monoclinic ordered Si0.5Ge2.5N4 in Pm, neutral Ge-site vacancy (site 3 of 5), supercell size: 28 atoms by HSE06 → calculated E_LUMO − E_HOMO 1.478 eV, total spin moment ms of the cell 4 Bohr magnetons, maximum spin magnetic moment on a single atom 0.619 Bohr magnetons
tetragonal Co2ScTi in P4/mmm by LDA → magnetization M 0.00 μ_B/atom
BaMgS2 in Pnma, (001) surface, 6.9 Å film by r2SCAN → ionization potential 5.91 eV
A15 Mo3Ge in Pm-3n, neutral Mo vacancy, 32-atom cell, Ge-rich by SCAN (remark: doubtful: it includes the strain energy of another functional's geometry) → defect formation enthalpy ΔHf 1.60 eV
tetragonal Pd8Ta in I4/mmm, (100)-oriented surface, 4.1 Å thick film by PBEsol → workfunction 4.80 eV
triclinic Ag2Au4Pd5 in P-1, Pt-on-Ag substitution, site fraction 1/6 by r2SCAN → mean density of states in a window of roughly ±0.4 eV centred on EF 0.729 states/eV per atom
CsRbCu2F6 in I422 by HSE06 → compression modulus 31 GPa
HP3-S2Si by vdW-DF2 → calculated largest gap near EF 3.385 eV, calculated E_LUMO − E_HOMO 3.385 eV
rhombohedral NTi3Zn in R-3m by PBEsol → volume per atom 13.4 Å3/atom
monoclinic AlAs3GaIn in C2, Sn-on-As substitution (next to 1 Al, 1 Ga and 2 In), site fraction 1/18 by optB88-vdW → calculated E_LUMO − E_HOMO 0.000 eV
tetragonal GeMg4Rh5 in P4/mmm, (110)-oriented surface, 8.6 Å thick film by PBEsol → surface formation energy 1.66 J/m^2
tetragonal Al3Co2Pd in P4/mmm, neutral Pd-site vacancy, supercell size: 24 atoms by MVS → mean density of states in a window of roughly ±0.4 eV centred on EF 0.442 states/eV per atom
Pd2Au3In8 in Cmmm, (100) surface, 9.2 Å film by r2SCAN → surface formation energy 0.58 J/m^2
rhombohedral I2RbTl in R-3m, (10-10)-oriented surface, 4.3 Å thick film by HSE06 → electron affinity (EA) 3.19 eV
trigonal CoCu in P3m1, Fe-on-Co substitution (site 4 of 4), 6.25% Fe-doped by PBEsol → mean density of states in a window of roughly ±0.4 eV centred on EF 0.729 states/eV per atom, spin polarisation of the electronic states near the Fermi level -44.64 %, total spin moment ms of the cell 26.08 Bohr magnetons, maximum spin magnetic moment on a single atom 2.494 Bohr magnetons
tetragonal FeZn2 in I4/mmm, (110)-oriented surface, 5.5 Å thick film by LDA (remark: doubtful: it includes the strain energy of another functional's geometry) → surface formation energy 2.34 J/m^2
Si2N2O in Cmc21, H substituting for O, 1 in 12 by MS1 (remark: doubtful: it includes the strain energy of another functional's geometry) → ΔE_sub 6.76 eV
ZrIn2Ga in I4/mmm, (100) surface, 6.1 Å film by HSE06 → calculated Eg 0.00 eV
cubic CoGaSc2 in Fm-3m by PBEsol+DMFT (remark: not the ground state) → maximum dynamically screened moment of a d shell in the paramagnetic state 0.804 Bohr magnetons, largest unscreened (instantaneous) d-shell local moment 1.609 Bohr magnetons
WRuB4 in P-6m2, (11-20) surface, 4.4 Å film by PBEsol → calculated Eg 0.00 eV
Ag2Cu2TeO6 in C2/m by PBEsol (remark: not the ground state) → calculated Eg 0.00 eV
MgCd2STe2 in Cm, (010) surface, 11.0 Å film by PBEsol+D3(BJ) → calculated lowest direct band-gap energy E_dir 1.884 eV
rhombohedral AlPt6Zn8 in R-3, neutral C interstitial defect, 30-atom simulation cell, with respect to the elemental phases by PBEsol → defect formation enthalpy ΔHf 2.72 eV
orthorhombic ordered Rh7Si0.5Ge0.5 in Fmm2 by PBEsol → volume per atom 13.6 Å3/atom
Nb8AgAu23 in I4mm by r2SCAN → lattice parameter a 8.228 angstrom, unit-cell parameter c 16.52 angstrom
monoclinic O4WY in C2/c, neutral W-site vacancy, supercell size: 24 atoms by HISS → mean density of states in a window of roughly ±0.4 eV centred on EF 0.162 states/eV per atom
Sr4SbTe3 in Pm-3m by r²SCAN+rVV10 → mean density of states in a window of roughly ±0.4 eV centred on EF 0.518 states/eV per atom
tetragonal BaFMnP in P4/nmm, neutral Mn-site vacancy, supercell size: 32 atoms by HSE06 (remark: doubtful) → total spin moment ms of the cell 13 Bohr magnetons, maximum spin magnetic moment on a single atom 3.905 Bohr magnetons
LiSb3O4Cl2 in Amm2, (110) surface, 3.7 Å film by PBEsol+D3 → electron affinity (EA) 2.59 eV
Fe12CoGe3 in Pm-3m, neutral Co-on-Ge antisite, 32-atom cell by PBEsol → mean outward relaxation of the nearest neighbours around the defect -0.031 angstrom, maximum host-atom displacement 0.056 angstrom
trigonal Ba3Ir2O9Sr in P-3m1 by r2SCAN → magnetization M 0.27 μ_B/atom
Ta3Nb2N5 in P-6m2 by PBEsol → compression modulus 353 GPa